Task: estimate the r2SCAN+rVV10 result for a free-standing (010) slab of polar orthorhombic (Pca21) HfO₂ with 8 cation layers (polar axis c, in-plane lattice relaxed, with areas as cut, bare) (remark: not checked against measurements).
Answer: cation layer 1–2 spacing (surface layer = 1, avg. of both sides) 2.249 Å, cation layer 2–3 spacing (surface layer = 1, avg. of both sides) 2.691 Å, cation layer 3–4 spacing (surface layer = 1, avg. of both sides) 2.320 Å and cation layer 4–5 spacing (surface layer = 1, avg. of both sides) 2.688 Å

Task: estimate the HSE06 on r2SCAN+rVV10 geometries result for LaAlO₃ with the perovskite structure ((001) film at 0% biaxial strain, space group C2/c) (remark: not checked against measurements; its symmetry isn't settled).
Answer: computed energy band gap 5.29 eV

Q: What does B2GP-PLYP-D3(BJ)//ωB97X-D3(BJ) give for gaseous ZrF4(CO) (name: carbonyltetrafluorozirconium) (remark: not checked against measurements)?
A: The ionization energy without geometry relaxation is 14.07 eV, the AEA is 1.08 eV and the VDE (anion) is 2.29 eV.

Task: estimate the PBEsol ΔSCF on r2SCAN+rVV10 geometries result for a surface Ni atom (bonded to 5 Si, and to Hf of the adsorbate; 0.2 Å below the adsorbate-free surface's top heavy atom) beside intact adsorbed HfCl4 on bare (010) surface of NiSi (space group Pnma, b < a and b < c) (coverage 0.89 per nm²) (remark: its lab check passed, but had no case like this; the thin slab distorts; the surface is metastable, as it has a lower form; its calibration, in a metal, may not carry over).
Answer: Ni 2p3/2 core-electron binding energy (CEBE) from EF on a scale anchored to one measured line 853.76 eV

Task: estimate the PBEsol result for diffusion of Si-site Ge via Si vacancies in fluorite-type cobalt disilicide (path: the lowest for long-range travel) (remark: a rival form or path lies close; not checked against measurements).
Answer: lowest principal value of the elastic dipole difference, saddle point minus orientation-averaged ground state (positive = expansive) -4.1 eV, middle principal value of the elastic dipole difference between the transition state and the orientational average of the ground state, positive for expansion -1.3 eV and largest principal value of the saddle-point elastic dipole tensor relative to the orientationally averaged ground-state dipole tensor (positive for lattice expansion) 13.5 eV

Task: estimate the LAK on r2SCAN geometries result for an H atom (neighbours Zn at 1.81 Å (which has 4 O); nearest O at 1.86 and 2.51 Å) with the most spin in its sphere at interstitial H (charge 0; as H on metal; nearest metals Zn at 1.8 Å, Zn at 2.3 Å, Zn at 2.3 Å, Ga at 2.3 Å and Ga at 2.5 Å) in In-Ga-Zn oxide (amorphous, 4:1:1 metal atomic ratio) (remark: a learned potential made the glass; the structure isn't a minimum in HSE06; this form is never the stable one in HSE06).
Answer: l = 0 component of the spin population in the atom's PAW augmentation sphere 0.237 electrons

Task: estimate the transition-state theory on rev-vdW-DF2//r2SCAN+rVV10 result for H2 adsorbed on amorphous Ta₂O₅ with 4.7 OH per nm², carrying the product of O-H* + MoF₆ → O-MoF₅* + HF (1.27 nm² cell, gas at 10 Pa) (remark: not checked against measurements; one patch of a glass that a learned potential made; the precursor's own reaction is doubtful; the slab has a lower form).
Answer: log10 θeq of the intact molecule at 250 °C, neglecting reactions -7.7

Q: What does ωB97M-V//PBE0-D3(BJ) give for the gas-phase reaction CH2CHCHCCCH2 → CH2CHCCCCH + H2 (remark: this method missed its lab check on main-group barriers)?
A: The ΔH‡(298 K), single step is 350.6 kJ/mol.

Task: estimate the PBEsol ΔSCF on r2SCAN geometries result for an oxygen divacancy (V_O–V_O) in ordered Hf₀.₅Zr₀.₅O₂ (space group Pc, No. 7) (polar orthorhombic phase, Hf and Zr in alternate (001) planes, charge -2, on the O site with 2 Hf at 2.04 to 2.13 Å and 1 Zr at 2.17 Å and the O site with 2 Hf at 2.13 to 2.25 Å and 2 Zr at 2.13 to 2.26 Å, atom: O with 2 Hf at 2.06 to 2.15 Å and 2 Zr at 2.06 to 2.82 Å, 4.4 Å from the defect) (remark: such values missed their lab check).
Answer: oxygen 1s core-electron binding energy minus its value at the same site in the defect-free lattice -0.62 eV and O 1s core-level binding energy shift relative to the average over O sites in the perfect crystal -0.40 eV

Q: What does r2SCAN-D4//ωB97X-D3(BJ) give for the gas-phase dissociative electron attachment e⁻ + AlMeCl → AlCl + CH3⁻ (remark: not checked against measurements)?
A: The 0 K thermochemical limit for the reaction is 1.73 eV.

Task: estimate the r2SCAN result for a free-standing 1.05 nm thick (110) film of RhAl (space group Pm-3m) (5 atomic layers, with 8 O atoms/nm² adsorbed in an ordered layer on the top face, 300 K, current along [001]) (remark: not checked against measurements).
Answer: width-normalized ballistic conductance 8.31 G₀/nm, ballistic conductance per unit area 0.612 ×10¹⁵ S/m², (G_bal/A)/(G_bal/A)_bulk 1.30, σ/σ_bulk (same constant τ) 0.921 and G_bal/G_bal,clean along the same crystal direction 0.921

Q: What does rev-vdW-DF2 with spin-orbit coupling give for the MoS₂ monolayer supported on a polar α-In₂Se₃-like Al₂Se₃ monolayer (2×2 on √3×√3 cells, rotated by 30°, the polar layer strained to fit, the polar layer's dipole towards MoS2, which lies on its fourfold side) (remark: not checked against measurements)?
A: The valence band maximum relative to the vacuum above (at Γ in the supercell's folded zone) is -4.585 eV, the layer-projected weight of the valence band maximum (VBM) on layer 1 from the bottom is 100 %, the layer-projected weight of the valence band maximum (VBM) on layer 2 from the bottom is 0.00 %, the conduction band minimum relative to the vacuum above (at K in the supercell's folded zone) is -4.414 eV, the projected weight of the lowest-energy conduction band state on layer 1 from the bottom is 0.00 % and the projected weight of the lowest-energy conduction band state on layer 2 from the bottom is 100 %.

Task: estimate the PBEsol on HSE06 geometries result for the N-H pair (N_O–Hᵢ) in bixbyite indium(III) oxide (charge +1, spin 1/2, about C1 symmetry, nucleus: H with 1 O at 0.98 Å, part of the defect, 3.83 Å from the atom with the most spin) (remark: this charge is never the stable one).
Answer: isotropic ¹H HFCC a_iso -0.54 MHz, ¹H dipolar hyperfine coupling T (A∥ = a_iso + 2T) 0.98 MHz and atomic spin population (Voronoi partitioning) 0.000 electrons

Q: What does rev-vdW-DF2 give for atomic H coadsorbed with 2.7 preadsorbed CH₂CHCH₂ per nm² on Mo(110) (1.12 nm² cell) (remark: this method missed its lab check on clean surfaces)?
A: The energy of formation from H₂(g) is -0.71 eV and the weakening of adsorption relative to the clean surface (positive if weaker) is 0.00 eV.

Task: estimate the PBE0-D3(BJ)//ωB97X-D3(BJ) result for the gas-phase dissociative electron attachment e⁻ + YCp2 → YCp⁻ + Cp (remark: not checked against measurements).
Answer: 0 K thermochemical limit for the reaction 3.66 eV

Q: What does PBEsol give for Cu substituting for Al at the Σ5 (310)[001] symmetric tilt grain boundary in CsCl-type NiAl (one solute atom per 0.78 nm²) (remark: not checked against measurements)?
A: The free-surface minus interface segregation energy per solute atom (Rice-Wang, negative = embrittling), with the solute at its as-cleaved surface site is 0.58 eV.